Calculated properties

crystal & space group & case & method & remark & result \\
\hline
SrCu2O3 & Cmmm & Ti substituting for Sr, 1 in 6 & r²SCAN+rVV10 & doubtful: the cells may be in different spin or electronic states, so their differences needn't come from the stated change & DOS near EF (about ±0.4 eV) 0.180 states/eV per atom; total spin moment per cell 3.999 μB \\
Pb₄Sn₄Se₂SbTe₅ & Cm, monoclinic & near configuration & CHGNet 0.3.0 (machine-learned potential) & - & defect pairing energy (negative when pairing is favourable) -0.060 eV \\
Pd₁₃In₃ & Amm2, orthorhombic & point defect Cd(In) (next to 1 In and 11 Pd), sublattice concentration 1/6 & HSE06 & - & substitution energy 0.91 eV \\
Sr₂Pd₄CuSn₃ & P4̄m2, tetragonal & - & GGA-PBEsol & - & DOS near EF (about ±0.4 eV) 0.518 states/eV per atom \\
Sr2MgZn & P4/mmm & (110) surface, 8.2 Å film & r²SCAN+SOC & doubtful & DOS near EF (about ±0.2 eV) 0.959 states/eV per atom \\
CdHg₄SSe₄ & I4̄m2, tetragonal & - & vdW-DF2 & doubtful: it includes the strain energy of another functional's geometry & ΔHf -0.06 eV atom⁻¹ \\
(112̄0)-oriented Cd₄HgSe₅ surface & R3m, rhombohedral & 8.6 Å thin film & HSE06 & - & computed VBM–CBM gap 1.99 eV \\
Nb₄V₂CN₅ & P3m1, trigonal & neutral point defect Oᵢ, 48-site supercell, all Δμ = 0 relative to the elemental phases & AM05 & doubtful: it includes the strain energy of another functional's geometry & formation enthalpy 3.25 eV \\
Sr4Pd8BiSb3 & Fmm2 & - & BEEF-vdW & doubtful: it includes the strain energy of another functional's geometry & energy relative to the composition-weighted average of SrPd₂Bi and SrPd₂Sb in their Pmmn forms 0.275 meV/atom \\
monoclinic wolframite scandium niobate & - & - & r²SCAN+D3(BJ)-ATM & - & ΔHf -3.39 eV atom⁻¹ \\
(100)-oriented ScNiSi₃ surface & Cmmm, orthorhombic & 3.8 Å thin film & BEEF-vdW & doubtful: it includes the strain energy of another functional's geometry & surface energy σ 1.49 J m-2 \\
(100)-oriented stannic oxide surface & Pnma, orthorhombic & 9.2 Å thin film & LDA & doubtful: it includes the strain energy of another functional's geometry & surface energy σ 0.97 J m-2 \\